DFT results

Task: estimate the HSE06 result for a W_C center in 3C-silicon carbide.
Answer: upper limit of the stable charge-state range 2 e and lowest stable charge state 0.00 e

Task: estimate the r²SCAN with HSE06 band edges result for interstitial Mg in CuAu-ordered GaAlAs2 (P-4m2) (an ordered alloy) (remark: a further charge may be stable; a lower state may be missing).
Answer: upper limit of the stable charge-state range 2 e

Q: What does r²SCAN with HSE06 band edges give for a Zn_Si center in beta-silicon nitride?
A: The upper limit of the stable charge-state range is 0.00 e and the lowest stable charge state is -2 e.

Q: What does r²SCAN with HSE06 band edges give for a Ge_C center in silicon carbodiimide nitride (Aea2) (remark: a further charge may be stable)?
A: The upper limit of the stable charge-state range is 1 e and the lowest stable charge state is -2 e.

Task: estimate the DD-RSH-CAM result for interstitial As in wurtzite InN (P63mc) (remark: a lower state may be missing; a further charge may be stable; this method missed its lab check).
Answer: upper limit of the stable charge-state range 3 e and lowest stable charge state 0.00 e

Task: estimate the r²SCAN+rVV10 with HSE06 band edges result for As on Te's site in rhombohedral Sb2Te3 (R-3m) (on the 6c site with 3 Sb neighbours at a mean 3.00 Å) (remark: this method missed its lab check).
Answer: upper limit of the stable charge-state range 0.00 e and lowest stable charge state -1 e

Q: What does r²SCAN+rVV10 with HSE06 band edges give for a Nb_Mo center in 3R-molybdenum disulfide (remark: this method missed its lab check)?
A: The upper limit of the stable charge-state range is 0.00 e and the lowest stable charge state is -1 e.

Q: What does HSE06 give for a Mg_i center in 2H-tungsten disulfide (remark: a further charge may be stable; a lower state may be missing; this method missed its lab check)?
A: The upper limit of the stable charge-state range is 2 e and the lowest stable charge state is 0.00 e.

Q: What does HSE06 give for a W_i center in GaAl7N8 (Cm) (atomically ordered alloy) (remark: a lower state may be missing; a charge may not be stable; a further charge may be stable; this method missed its lab check)?
A: The upper limit of the stable charge-state range is 5 e and the lowest stable charge state is -2 e.

Task: estimate the DD-RSH-CAM result for interstitial Ru in HfSiO4 (I41/amd) (remark: a lower state may be missing; a charge may not be stable; the carriers may be the host's own; a further charge may be stable; this method missed its lab check).
Answer: upper limit of the stable charge-state range 5 e

Task: estimate the DD-RSH-CAM result for Pb on Ga's site in ZnInGaO4 (R3m) (remark: a lower state may be missing; a further charge may be stable; this method missed its lab check).
Answer: upper limit of the stable charge-state range 1 e and lowest stable charge state -1 e

Q: What does dielectric-dependent range-separated hybrid r²SCAN give for a vacancy of In beside a vacancy of Se in free-standing monolayer InSe?
A: The largest stable q (signed) is 1 e and the most negative stable charge state is -1 e.

Q: What does DD-RSH-CAM give for Cl on S's site in wurtzite CdS (P63mc) (remark: this method missed its lab check)?
A: The upper limit of the stable charge-state range is 1 e and the lowest stable charge state is 0.00 e.

Q: What does HSE06 give for a Co_Ti center in cubic strontium titanate (remark: the carriers may be the host's own; a charge may not be stable; this method missed its lab check)?
A: The upper limit of the stable charge-state range is 3 e.

Task: estimate the DD-RSH-CAM result for a Ru_Al center in InAl7N8 (Cm) (ordered alloy, Wyckoff position 4b, coordinated by 4 N at an average distance of 1.90 Å).
Answer: upper limit of the stable charge-state range 3 e and lowest stable charge state -2 e

Q: What does DD-RSH-CAM give for a Ce_Si center in alpha-quartz silica (P3221) (remark: a further charge may be stable; the carriers may be the host's own; a charge may not be stable; not checked against measurements)?
A: The upper limit of the stable charge-state range is 2 e.

Q: What does r²SCAN+rVV10 with HSE06 band edges give for a Cu_As center in monoclinic arsenic triselenide (4e site, 3-fold Se coordination, ⟨d⟩ = 2.43 Å) (remark: this method missed its lab check)?
A: The upper limit of the stable charge-state range is 2 e and the lowest stable charge state is -2 e.

Q: What does r²SCAN with HSE06 band edges give for a Mn_Si center in zinc-blende GeSi (F-43m) (remark: a further charge may be stable; this method missed its lab check)?
A: The upper limit of the stable charge-state range is 0.00 e.

Task: estimate the HSE06 result for a C_Ga center in beta-gallium oxide (C2/m) (4i lattice site, nearest-neighbour shell of 4 O atoms, mean separation 1.85 Å) (remark: this method missed its lab check).
Answer: upper limit of the stable charge-state range 1 e and lowest stable charge state 0.00 e

Q: What does r²SCAN+rVV10 with HSE06 band edges give for a Cr_i center in wurtzite cadmium selenide (P63mc) (remark: a lower state may be missing; a further charge may be stable)?
A: The upper limit of the stable charge-state range is 2 e and the lowest stable charge state is 0.00 e.

Q: What does r²SCAN with HSE06 band edges give for a Cu_Al center in YAl3N4 (Cm) (ordered-alloy cell, site 2a, N coordination number 4, mean interatomic distance to these N atoms 1.96 Å) (remark: a charge may not be stable; the carriers may be the host's own; this method missed its lab check)?
A: The upper limit of the stable charge-state range is 4 e.

Task: estimate the r²SCAN+rVV10 with HSE06 band edges result for a Ta_i center in In4AsP3 (P-43m) (atomically ordered alloy) (remark: a lower state may be missing; a charge may not be stable).
Answer: upper limit of the stable charge-state range 5 e

Q: What does HSE06 give for a H_O center in HZO (P21) (ordered alloy structure, 2a position with a local environment of 2 Zr, 1 Hf and 1 O, site–neighbour distances averaging 2.21 Å) (remark: the carriers may be the host's own; a further charge may be stable; this method missed its lab check)?
A: The upper limit of the stable charge-state range is 1 e and the lowest stable charge state is -1 e.

Q: What does HSE06 give for Ni on Ga's site in zinc-blende GaP (F-43m) (remark: this method missed its lab check)?
A: The upper limit of the stable charge-state range is 0.00 e and the lowest stable charge state is -2 e.

Q: What does DD-RSH-CAM give for K on In's site in zinc-blende InP (F-43m) (remark: a further charge may be stable)?
A: The upper limit of the stable charge-state range is 0.00 e and the lowest stable charge state is -2 e.

Task: estimate the HSE06 result for a Na_Ti center in tetragonal perovskite barium titanate (remark: the perfect host is probably unstable at 0 K; a charge may not be stable).
Answer: upper limit of the stable charge-state range 1 e

Task: estimate the HSE06 result for an As_i center in h-boron nitride (remark: a lower state may be missing; a charge may not be stable; a further charge may be stable; this method missed its lab check).
Answer: upper limit of the stable charge-state range 3 e

Q: What does HSE06 give for Be on Al's site in alpha-AlF3 (R-3c) (remark: a lower state may be missing; a further charge may be stable; not checked against measurements)?
A: The upper limit of the stable charge-state range is 1 e and the lowest stable charge state is -1 e.

Q: What does DD-RSH-CAM give for a P_O center in monoclinic hafnium oxide (Wyckoff position 4e, coordinated by 3 Hf and 1 O at an average distance of 2.19 Å) (remark: a further charge may be stable; this method missed its lab check)?
A: The upper limit of the stable charge-state range is 5 e and the lowest stable charge state is -1 e.

Task: estimate the r²SCAN with HSE06 band edges result for Gd at the Ge position in GeSi3 (P-4m2, #115) (ordered alloy) (remark: a further charge may be stable; this method missed its lab check).
Answer: upper limit of the stable charge-state range 1 e and lowest stable charge state -1 e

Q: What does r²SCAN with HSE06 band edges give for interstitial W in YAG (Y3Al5O12) (Ia-3d) (remark: a lower state may be missing; a further charge may be stable)?
A: The upper limit of the stable charge-state range is 6 e and the lowest stable charge state is 0.00 e.

Q: What does DD-RSH-CAM give for a Li_Al center in alpha-alumina?
A: The upper limit of the stable charge-state range is 2 e and the lowest stable charge state is -2 e.